When the aqueous oxidation of the Si-Sb bond of SiH2(OH)-SbH2 (a cluster model of antimony-doped silicon) by H2O2 with F⁻ (3 extra explicit H2O, preassociated etchant at 1 mol/L, multistep oxidation) is calculated with PBE0-D3(BJ)/SMD//B3LYP-D4 (remark: this method missed its lab check), the G(TS1) − G(separated reactants) for Si–O bond formation with H transfer at 25 °C is 47.4 kJ/mol, the Gibbs free energy of the first intermediate (adduct) relative to the separated reactants at 25 °C is 41.3 kJ/mol, the second-intermediate free energy referenced to the free reactants (bond broken, entering group bonded to the centre, 25 °C) is 27.4 kJ/mol, the Gibbs energy of the third transition state relative to the separated reactants (Sb-O forms, O-O breaks and 3 H transfers, 25 °C) is 66.4 kJ/mol and the Gibbs free energy of the product complex relative to the separated reactants at 25 °C is -391.9 kJ/mol.